DFT results

Within rMS-RPBEl, the (110) face of InPtY2 in P4/mmm (7.5 Å thick film) (remark: doubtful: it includes the strain energy of another functional's geometry) is found to have a surface energy σ of 1.0 J/m².